First-principles data

Formula	Symmetry	Case	Theory	Calculated minimum direct energy gap [eV]
Ca3SeC3	P-6m2	+2% biaxial strain in the (0001) plane, other dimensions held	DFT-PBEsol	1.873
Ba2MgAl2As4	C2/m	-	HSE03	1.016
K2HSCl	No. 11	-	DFT-PBEsol	3.485
Mg2CaSb2	No. 164	-	DFT-PBEsol	1.362
CsRbH4N2	Pm	-	DD-r²SCANH	5.237
Cs2TeO4 (caesium tellurate)	No. 139	-	DFT (LDA)	1.803
tetragonal SrC2	I4/mmm	-	LAK	2.924
GaAsS4	No. 82	-	DFT (r2SCAN)	2.439
CaTl2Cl4	C2/m	-	hybrid DFT (HSE06)	4.693
TaLi7O6	No. 146	biaxially strained by -0.75% in the (11-20) plane	DD-RSH-CAM	8.320
CdK2SiSe4	No. 121	fixed K2CdSiTe4 cell	SCAN	2.332
Ga2Rb2SiGe	No. 187	biaxially strained by +3% in the (0001) plane	B1WC	0.497